compound	system	method	remark	reverse-rate isotope ratio, H over D, at T = 125 °C	reverse-rate isotope ratio, H over D, at T = 400 °C
•Si≡Si3 defect near the HfSiO4/Si(001) interface	0.5 Å into the Si from interface 2, the lower (001) face of Si against HfSiO4, total charge 0, reaction: Si• + H2O → Si-OH + H	r2SCAN + harmonic transition-state theory	one path at one site in one model; the released atom ends up bonded, not free; an end point may not be fully relaxed; more than one step, with one saddle converged; the path dips below its end; only H's modes are counted; no tunnelling; not checked against measurements	3.2	2.0